Computed values

With SCAN+rVV10, we obtain for LaFeSi2 (space group Cmcm, orthorhombic) (remark: doubtful: it includes the strain energy of another functional's geometry) a formation energy per atom of -0.59 eV atom⁻¹. With PET-MAD-S 1.6 (machine-learned potential), we obtain for VRh4Pt4 (space group I4/mmm, tetragonal) a formation energy per atom of -0.30 eV atom⁻¹. With MACE-MPA-0+D3(BJ) (machine-learned potential), we obtain for K2HgCl4 (space group C2/m, monoclinic) a formation energy per atom of -1.59 eV atom⁻¹. With MACE-MPA-0 (machine-learned potential), we obtain for HfMoCN (space group P31m) a formation energy per atom of -0.46 eV atom⁻¹.